DFT (r2SCAN) predicts that the (11-20) surface of NiTeSe (space group P3m1) (9.3 Å film) has a density of states within about 0.2 eV of the Fermi level of 0.467 states/eV per atom.

PBE+D3(BJ) predicts that a two-dimensional (2D) nanosheet of HfSnSe₄ (hafnium tin selenide) (space group C2/m) (1 monolayer) has a density of states within about 0.2 eV of the Fermi level of 0.197 states/eV per atom.

DFT (PBEsol) gives the (100) surface of LaSbTe (space group P4/nmm) (t_film = 11.1 Å) (remark: doubtful) a density of states within about 0.2 eV of the Fermi level of 0.493 states/eV per atom.

rev-vdW-DF2 gives a two-dimensional (2D) nanosheet of GeSe₂ (space group P3̄m1) (1 monolayer) a density of states within about 0.2 eV of the Fermi level of 0.332 states/eV per atom.